DFT results

| Compound | Case | Theory | Remark | Result |
|---|---|---|---|---|
| the reaction Mo(C2H5)Br3* → Mo(C2H4)Br3* + H* on Mo(110) | - | r²SCAN+rVV10//rev-vdW-DF2 | this method puts whole depositions too far uphill | reaction energy with each species adsorbed separately -0.86 eV |
| amorphous WO₃ slab with a surface OH density of 4.1 per nm², modeling the native oxide on tungsten | inhibitor layer of ethanol (bound by EtOH + OH* → C2H5O* + H2O), 1.46 nm² cell | HSE06-D3(BJ)//r²SCAN+rVV10 | r2SCAN+rVV10 missed its lab check on layers' densities and losses; another form might fill its gaps; one patch of a glass that a learned potential made; this layer may not form | saturation uptake per unit area, until sites run out or further molecules gain over 0.5 eV less than the first 3.4 molecules per nm² |
| pair of neutral He and Ne atoms in vacuum | lowest electronic state found, relative to the separate atoms | scalar-relativistic CCSD(T) | the same calculation in r2SCAN missed its lab check on noble gases' repulsion below 80 eV | two-body interaction energy at 0.6 Å separation 44.07 eV; two-body interaction energy at 0.7 Å separation 32.03 eV; two-body interaction energy at 0.8 Å separation 22.78 eV; two-body interaction energy at 0.9 Å separation 15.60 eV; two-body interaction energy at 1 Å separation 10.42 eV; two-body interaction energy at 1.1 Å separation 6.872 eV |
| p(2×2)-O/Ir(111) (0.25 ML, fcc hollow) | N atom (bonded to 2 C and Hf; one of 2 alike) of intact adsorbed Hf(NMe2)4, coverage 0.98 per nm² | r²SCAN+rVV10 | - | N–C bond length 1.45 angstrom; N–Hf bond length 2.05 angstrom; perpendicular height above the outermost heavy atom of the adsorbate-free substrate 2.6 angstrom |
| F-covered bixbyite In₂O₃(111) with 3.4 F atoms per nm² | ligand transfer F* + Al(CH3)3 → CH3* + AlF(CH3)2, which hands CH3 to a top In atom (originally bonded to 3 O and 3 F), 1.78 nm² cell | transition-state theory on r²SCAN+rVV10 | this method missed its lab check on barriers; a higher saddle may lie on the way; the products lie above the transition state | log10 of the rate constant (s⁻¹) from the adsorbed state at 150 °C -2.2; log10 of the rate constant (s⁻¹) from the adsorbed state at 250 °C 0.3; log10 of the rate constant (s⁻¹) from the adsorbed state at 350 °C 2.1 |
| the gas-phase dissociative electron attachment e⁻ + HfCl3(Me-amd) → HfCl2(Me-amd)⁻ + Cl | Me-amd: N,N'-dimethylacetamidinato | ωB97M-V//ωB97X-D3(BJ) | not checked against measurements | 0 K thermochemical limit for the reaction 4.68 eV |
| gas-phase reaction BCl2(NC4H8) → BCl2 + NC4H8 | NC4H8: pyrrolidino | a collision-limit estimate on ωB97M(2)//PBE0-D3(BJ) | not checked against measurements | upper limit of log10 k∞ (k∞ in s⁻¹) at 200 °C -39.0; upper limit of log10 k∞ (k∞ in s⁻¹) at 300 °C -28.7; upper limit of log10 k∞ (k∞ in s⁻¹) at 400 °C -21.5 |
| gaseous [Ag(iPr-amd)]2 | iPr-amd: N,N'-diisopropylacetamidinato | ωB97M-V//PBE0-D3(BJ) | - | ground-spin-state multiplicity 1 |